First-principles data

DFT (LDA) predicts that a (100) slab of orthorhombic NiZrGe in Pnma (6.5 Å thin film) has a DOS near E_F (about ±0.2 eV) of 0.742 states/eV per atom.
BEEF-vdW predicts that a (101) slab of tetragonal Nb3B2 in P4/mbm (7.2 Å thin film) has a DOS near E_F (about ±0.2 eV) of 0.581 states/eV per atom.
DFT-r2SCAN gives a (11-20) slab of hexagonal GaCrNbC in P63mc (6.0 Å thin film) a DOS near E_F (about ±0.2 eV) of 0.638 states/eV per atom.
MS1 predicts that a (100) slab of monoclinic In3Pd2Mg2 in C2/m (9.1 Å thin film) has a DOS near E_F (about ±0.2 eV) of 0.372 states/eV per atom.